{"formula": "SrIn2O4", "sg": "Fd-3m", "xc": "DFT (r2SCAN)", "D_calc [g/cc]": 5.96, "energy above the convex hull of competing phases [meV atom⁻¹]": 60, "cohesive energy per atom [eV atom⁻¹]": 4.75}